First-principles data

Formula	Space group	Case	Theory	Result
NbRuCo2 intermetallic	#25	-	PBEsol	longest Nb bond length in the first coordination shell 2.668 angstrom
ordered Nb0.25Ta0.75P	#6	ε_[100] = -1.2%, uniaxial	PBE	longest Nb bond length in the first coordination shell 2.695 angstrom; average transverse strain 0.353 %
niobium titanium oxide NbTi3O8	#12	-0.75% equibiaxial strain in (001)	PBE	longest Nb bond length in the first coordination shell 2.020 angstrom; (001) out-of-plane strain 0.908 %
potassium niobium oxide KNbO3	#38	+2% equibiaxial strain in (100)	PBEsol	longest Nb bond length in the first coordination shell 2.245 angstrom; (100) out-of-plane strain -1.007 %
ScGe2NbO6	#38	-3% equibiaxial strain in (001)	PBE	longest Nb bond length in the first coordination shell 1.974 angstrom; (001) out-of-plane strain 3.728 %
ordered Ta0.25Nb0.75Se2	#10	+1% equibiaxial strain in (100)	r2SCAN	longest Nb bond length in the first coordination shell 2.682 angstrom; (100) out-of-plane strain -0.929 %
Hf3Nb4	Fmm2	-1.5% uniaxial strain along [010]	PBE	longest Nb bond length in the first coordination shell 3.449 angstrom; average transverse strain 0.552 %
ordered Ta0.2Nb0.8N	#8	+1.5% equibiaxial strain in (001)	r2SCAN	longest Nb bond length in the first coordination shell 2.270 angstrom; (001) out-of-plane strain -0.861 %
HfTa2NbN4	Cmmm	at 3 GPa	PBE	longest Nb bond length in the first coordination shell 2.234 angstrom; volume change -0.951 %
niobium platinum sulfide NbPtS4	#10	at a pressure of 1 GPa	PBE+D3(BJ)	longest Nb bond length in the first coordination shell 2.482 angstrom; volume change -2.353 %
ordered Ta1.5Nb0.5O5	#38	-	PBEsol	longest Nb bond length in the first coordination shell 1.987 angstrom
zirconium niobium nitride Zr2NbN3	#71	-	PBE	longest Nb bond length in the first coordination shell 2.276 angstrom
ordered Nb0.75Ta0.25O2	#21	+1% equibiaxial strain in (100)	r2SCAN	longest Nb bond length in the first coordination shell 2.243 angstrom; (100) out-of-plane strain -0.724 %
vanadium niobium oxide VNbO4	#65	+0.8% equibiaxial strain in (001)	PBEsol	longest Nb bond length in the first coordination shell 2.007 angstrom; (001) out-of-plane strain -0.724 %
lead hafnium niobium oxide Pb3HfNb2O9	#65	+1% equibiaxial strain in (001)	r2SCAN	longest Nb bond length in the first coordination shell 2.071 angstrom; (001) out-of-plane strain -0.637 %
NbW4	Fmmm	-1% uniaxial strain along [010]	PBEsol	longest Nb bond length in the first coordination shell 2.808 angstrom; average transverse strain 0.311 %
Li2TaNbO6	Amm2	at 20 GPa	PBEsol	longest Nb bond length in the first coordination shell 1.943 angstrom; volume change -19.15 %
niobium tungsten molybdenum silicide NbWMoSi6	#44	at a pressure of 2 GPa	r2SCAN	longest Nb bond length in the first coordination shell 2.657 angstrom; volume change -0.939 %
yttrium tantalum niobium oxide Y2TaNbO8	#5	-	PBEsol	longest Nb bond length in the first coordination shell 1.938 angstrom
titanium niobium nitride Ti5NbN6	#12	+1.5% equibiaxial strain in (001)	PBEsol	longest Nb bond length in the first coordination shell 2.190 angstrom; (001) out-of-plane strain -0.873 %
indium niobium oxide InNbO4	#65	-1% equibiaxial strain in (001)	PBEsol	longest Nb bond length in the first coordination shell 2.016 angstrom; (001) out-of-plane strain 0.639 %
AsNbO4	#33	ε_[001] = +2.4%, uniaxial	PBEsol	longest Nb bond length in the first coordination shell 2.268 angstrom; average transverse strain -0.343 %
niobium molybdenum sulfide NbMo3S8	#44	ε_[100] = -2.4%, uniaxial	PBE+D3(BJ)	longest Nb bond length in the first coordination shell 2.448 angstrom; average transverse strain 0.411 %
niobium molybdenum oxide Nb3MoO8	#65	-	r2SCAN	longest Nb bond length in the first coordination shell 2.115 angstrom